DFT results

DFT-PBEsol gives Ti3C (R-3c) a frequency of the lowest Γ-point optical mode (negative values denote imaginary frequencies) of 66.81 1/cm. DFT-HSE06 gives WZr2Si2 (P4/mbm) (remark: doubtful: it includes the strain energy of another functional's geometry) a ΔH_f of -0.83 eV per atom. DFT-r2SCAN predicts that Cd3STe2 (Imm2) has a unit-cell edge length a of 4.481 Å, a unit-cell parameter b of 13.46 Å, a lattice parameter c of 6.293 Å, a ρ of 5.465 g/cm³ and a mean distance to the closest neighbouring atom of 2.648 Å. DFT-PBEsol predicts that WMoSiGe3 (Amm2) has a bulk modulus of 195 GPa.